Crystal & Space group & Theory & Remark & Result \\
\hline
HgSn$_{3}$SbAs & P2$_{1}$/m & r2SCAN+rVV10 & - & elastic constant C$_{44}$ 11.9 GPa; elastic constant C$_{55}$ 10.2 GPa; elastic constant C$_{66}$ 44.8 GPa; elastic constant C$_{15}$ -0.6 GPa; elastic constant C$_{25}$ 2.9 GPa; elastic constant C$_{35}$ -2.5 GPa \\
Bi$_{3}$Se$_{4}$Br & C2/m & r2SCAN+rVV10 & - & elastic constant C$_{46}$ -0.7 GPa \\
Mg2HfRh3 & P-3m1 & r2SCAN meta-GGA & - & elastic constant C$_{11}$ 253 GPa; elastic constant C$_{12}$ 105 GPa; elastic constant C$_{13}$ 99.1 GPa; elastic constant C$_{33}$ 262 GPa; elastic constant C$_{44}$ 71.9 GPa; elastic constant C$_{14}$ 4.1 GPa \\
LaCuW$_{2}$O$_{8}$ & P$\bar{1}$ & r2SCAN meta-GGA & - & elastic constant C$_{45}$ 7.4 GPa; elastic constant C$_{46}$ 0.3 GPa; elastic constant C$_{56}$ 2.7 GPa \\
Au$_{2}$InSb & Pm & r2SCAN meta-GGA & - & elastic constant C$_{44}$ 17.4 GPa; elastic constant C$_{55}$ 16.7 GPa; elastic constant C$_{66}$ 43.8 GPa; elastic constant C$_{15}$ -7.5 GPa; elastic constant C$_{25}$ -3.3 GPa; elastic constant C$_{35}$ -12.7 GPa \\
Mn$_{3}$NiP$_{2}$ & Pmc2$_{1}$ & r2SCAN meta-GGA & - & elastic constant C$_{11}$ 170 GPa; elastic constant C$_{12}$ 61.9 GPa; elastic constant C$_{13}$ 46.8 GPa; elastic constant C$_{22}$ 220 GPa; elastic constant C$_{23}$ 50.6 GPa; elastic constant C$_{33}$ 184 GPa \\
CoN$_{2}$Se$_{2}$ & C2/m & r2SCAN+rVV10 & elastically unstable & elastic constant C$_{46}$ 2.5 GPa \\
CsHPO3F & P-1 & r2SCAN meta-GGA & - & elastic constant C$_{24}$ -0.1 GPa; elastic constant C$_{25}$ 0.0 GPa; elastic constant C$_{26}$ 0.8 GPa; elastic constant C$_{34}$ -1.6 GPa; elastic constant C$_{35}$ -4.7 GPa; elastic constant C$_{36}$ -0.7 GPa \\
Y$_{2}$PdGe & P2$_{1}$/m & r2SCAN meta-GGA & - & elastic constant C$_{11}$ 141 GPa; elastic constant C$_{12}$ 63.9 GPa; elastic constant C$_{13}$ 49.2 GPa; elastic constant C$_{22}$ 136 GPa; elastic constant C$_{23}$ 74.0 GPa; elastic constant C$_{33}$ 129 GPa \\
Li$_{2}$PtIn & F$\bar{4}$3m & r2SCAN meta-GGA & - & elastic constant C$_{11}$ 92.1 GPa; elastic constant C$_{12}$ 74.9 GPa; elastic constant C$_{44}$ 46.9 GPa \\
LiEuBi & Pnma & r2SCAN+rVV10 & - & elastic constant C$_{44}$ 35.9 GPa; elastic constant C$_{55}$ 29.8 GPa; elastic constant C$_{66}$ 34.7 GPa \\
Pt$_{2}$Te$_{3}$ & R$\bar{3}$m & r2SCAN+rVV10 & - & elastic constant C$_{11}$ 166 GPa; elastic constant C$_{12}$ 62.4 GPa; elastic constant C$_{13}$ 37.7 GPa; elastic constant C$_{33}$ 57.4 GPa; elastic constant C$_{44}$ 36.6 GPa; elastic constant C$_{14}$ 20.2 GPa \\
brannerite-type MgV$_{2}$O$_{6}$ & - & r2SCAN+rVV10 & - & elastic constant C$_{46}$ -24.7 GPa \\
Ag$_{2}$MgP$_{2}$S$_{6}$ & C2/c & r2SCAN meta-GGA & - & elastic constant C$_{44}$ 4.8 GPa; elastic constant C$_{55}$ 5.7 GPa; elastic constant C$_{66}$ 32.0 GPa; elastic constant C$_{15}$ -0.4 GPa; elastic constant C$_{25}$ 0.0 GPa; elastic constant C$_{35}$ 0.8 GPa \\
Mn$_{2}$C & Pbcn & r2SCAN meta-GGA & - & elastic constant C$_{44}$ 95.4 GPa; elastic constant C$_{55}$ 89.1 GPa; elastic constant C$_{66}$ 78.0 GPa \\
C$_{6}$H$_{8}$O$_{4}$ & P$\bar{1}$ & r2SCAN+rVV10 & - & elastic constant C$_{44}$ 14.2 GPa; elastic constant C$_{55}$ 5.5 GPa; elastic constant C$_{66}$ 7.1 GPa; elastic constant C$_{14}$ -2.4 GPa; elastic constant C$_{15}$ 0.1 GPa; elastic constant C$_{16}$ 2.1 GPa \\
C$_{11}$H$_{9}$CuIN$_{3}$O & P$\bar{1}$ & r2SCAN+rVV10 & - & elastic constant C$_{11}$ 30.6 GPa; elastic constant C$_{12}$ 9.2 GPa; elastic constant C$_{13}$ 11.0 GPa; elastic constant C$_{22}$ 13.1 GPa; elastic constant C$_{23}$ 10.5 GPa; elastic constant C$_{33}$ 16.2 GPa \\
Ba$_{2}$Ca$_{2}$Ni$_{3}$C$_{5}$ & C2/m & r2SCAN meta-GGA & - & elastic constant C$_{11}$ 111 GPa; elastic constant C$_{12}$ 36.5 GPa; elastic constant C$_{13}$ 84.4 GPa; elastic constant C$_{22}$ 130 GPa; elastic constant C$_{23}$ 35.4 GPa; elastic constant C$_{33}$ 96.9 GPa \\
AgPd(CO$_{3}$)$_{2}$ & P$\bar{1}$ & r2SCAN meta-GGA & - & elastic constant C$_{44}$ 21.0 GPa; elastic constant C$_{55}$ 22.0 GPa; elastic constant C$_{66}$ 39.9 GPa; elastic constant C$_{14}$ -13.3 GPa; elastic constant C$_{15}$ 6.2 GPa; elastic constant C$_{16}$ -4.9 GPa \\
Hf$_{2}$Zn$_{3}$Al & Pmm2 & r2SCAN meta-GGA & - & elastic constant C$_{44}$ 89.0 GPa; elastic constant C$_{55}$ 102 GPa; elastic constant C$_{66}$ 102 GPa \\
La$_{2}$Pt$_{6}$Ga & C2/m & r2SCAN meta-GGA & - & elastic constant C$_{11}$ 236 GPa; elastic constant C$_{12}$ 117 GPa; elastic constant C$_{13}$ 112 GPa; elastic constant C$_{22}$ 249 GPa; elastic constant C$_{23}$ 118 GPa; elastic constant C$_{33}$ 214 GPa \\
Ca3Ni4As4 & Immm & r2SCAN meta-GGA & - & elastic constant C$_{11}$ 200 GPa; elastic constant C$_{12}$ 34.0 GPa; elastic constant C$_{13}$ 77.1 GPa; elastic constant C$_{22}$ 130 GPa; elastic constant C$_{23}$ 59.6 GPa; elastic constant C$_{33}$ 166 GPa \\
Na$_{3}$Cu(NO$_{3}$)(P$_{2}$O$_{7}$)·3H$_{2}$O & P2$_{1}$/m & r2SCAN meta-GGA & - & elastic constant C$_{44}$ 22.1 GPa; elastic constant C$_{55}$ 15.6 GPa; elastic constant C$_{66}$ 13.8 GPa; elastic constant C$_{15}$ 8.5 GPa; elastic constant C$_{25}$ -3.7 GPa; elastic constant C$_{35}$ 2.2 GPa \\
Y$_{3}$NiGa$_{2}$Al$_{3}$ & P$\bar{6}$2m & r2SCAN meta-GGA & - & elastic constant C$_{11}$ 168 GPa; elastic constant C$_{12}$ 44.1 GPa; elastic constant C$_{13}$ 59.1 GPa; elastic constant C$_{33}$ 167 GPa; elastic constant C$_{44}$ 95.3 GPa \\
Cu2MgF8 & P21/c & r2SCAN meta-GGA & - & elastic constant C$_{44}$ 20.3 GPa; elastic constant C$_{55}$ 43.6 GPa; elastic constant C$_{66}$ 9.4 GPa; elastic constant C$_{15}$ 2.4 GPa; elastic constant C$_{25}$ 3.1 GPa; elastic constant C$_{35}$ 13.7 GPa \\
RbV$_{2}$Br$_{6}$ & C2/m & r2SCAN+U+rVV10 & - & elastic constant C$_{46}$ -4.4 GPa \\
ScZr$_{2}$Te$_{4}$ & C2/m & r2SCAN+rVV10 & - & elastic constant C$_{44}$ 42.6 GPa; elastic constant C$_{55}$ 34.6 GPa; elastic constant C$_{66}$ 35.8 GPa; elastic constant C$_{15}$ -11.7 GPa; elastic constant C$_{25}$ 7.2 GPa; elastic constant C$_{35}$ 11.1 GPa \\
MgAl$_{2}$(AsO$_{4}$)$_{2}$(OH)$_{2}$·8H$_{2}$O & P$\bar{1}$ & r2SCAN meta-GGA & - & elastic constant C$_{44}$ 20.9 GPa; elastic constant C$_{55}$ 30.6 GPa; elastic constant C$_{66}$ 36.0 GPa; elastic constant C$_{14}$ 1.6 GPa; elastic constant C$_{15}$ -0.8 GPa; elastic constant C$_{16}$ 3.7 GPa \\
K3SnIrCl8 & Pmn21 & r2SCAN+rVV10 & - & elastic constant C$_{44}$ 10.5 GPa; elastic constant C$_{55}$ 11.5 GPa; elastic constant C$_{66}$ 9.3 GPa \\
C18H20CoN4O6 & P-1 & r2SCAN+rVV10 & - & elastic constant C$_{24}$ -2.1 GPa; elastic constant C$_{25}$ 1.7 GPa; elastic constant C$_{26}$ 9.9 GPa; elastic constant C$_{34}$ -7.9 GPa; elastic constant C$_{35}$ -3.4 GPa; elastic constant C$_{36}$ -5.5 GPa \\
C$_{16}$H$_{26}$Cu$_{2}$N$_{4}$O$_{12}$ & P$\bar{1}$ & r2SCAN+rVV10 & - & elastic constant C$_{11}$ 32.2 GPa; elastic constant C$_{12}$ 12.0 GPa; elastic constant C$_{13}$ 30.6 GPa; elastic constant C$_{22}$ 25.2 GPa; elastic constant C$_{23}$ 9.3 GPa; elastic constant C$_{33}$ 50.3 GPa \\
Mg$_{8}$Ir$_{2}$Ga & C2/m & r2SCAN meta-GGA & - & elastic constant C$_{11}$ 91.1 GPa; elastic constant C$_{12}$ 30.0 GPa; elastic constant C$_{13}$ 51.7 GPa; elastic constant C$_{22}$ 137 GPa; elastic constant C$_{23}$ 50.0 GPa; elastic constant C$_{33}$ 105 GPa \\